{"compound": "the aqueous equilibrium [Y(C2H3O2)(H2O)6]²⁺ ⇌ [Y(C2H3O2)(OH)(H2O)5]⁺ + H⁺", "system": "ligand, in any protonation state: acetate", "method": "ωB97M-V/SMD//B3LYP-D4 with 12 explicit outer waters", "remark": "this method missed its lab check; the method's mean absolute error on like measurements is 1.6 log units", "pK_a at 25 °C": 7.7, "standard Gibbs free energy of reaction at 25 °C [kJ/mol]": 44.1}
{"compound": "acid–base equilibrium [Cr(C₂H₈N₂)(H₂O)₄]³⁺ ⇌ H⁺ + [Cr(C₂H₈N₂)(OH)(H₂O)₃]²⁺ in aqueous medium", "system": "ligand, in any protonation state: ethylenediamine", "method": "ωB97M-V/C-PCM//B3LYP-D4 with no outer waters and a literature proton hydration energy", "remark": "the same calculation in ωB97M-V/SMD missed its lab check", "pK_a at 25 °C": -9.6}
{"compound": "ionization equilibrium [Cr(C₆H₄O₂)(H₂O)₄]⁺ ⇌ H⁺ + [Cr(C₆H₄O₂)(OH)(H₂O)₃] in aqueous media", "system": "ligand, in any protonation state: catecholate", "method": "r2SCAN-D4/SMD//B3LYP-D4 with 12 explicit outer waters", "remark": "the same calculation in ωB97M-V/SMD missed its lab check; the method's mean absolute error on like measurements is 2.6 log units", "pK_a at 25 °C": 4.8}
{"compound": "the aqueous equilibrium [Cr(HSO4)(H2O)5]²⁺ ⇌ [Cr(SO4)(H2O)5]⁺ + H⁺", "system": "ligand, in any protonation state: sulfate", "method": "ωB97M-V/C-PCM//B3LYP-D4 with no outer waters and a literature proton hydration energy", "remark": "the same calculation in ωB97M-V/SMD missed its lab check", "pK_a at 25 °C": -14.9}